Simulation summary

WC gives In5AlP4As2 (space group P3m1) (on the lattice of In5AlP4Sb2) a calculated electronic band gap of 0.00 eV.
BLYP predicts that BaOsAsO6 (space group P312) (remark: not the ground state; doubtful) has a volume per atom of 16.1 Å³/atom.
HLE17 predicts that MgAg2GeSSe3 (space group Cm) (cell parameters taken from MgAg2SiSSe3) has a calculated electronic band gap of 1.11 eV.
DFT-HSE06 predicts that Cd2Si (space group Fm-3m) has a compression modulus of 59 GPa.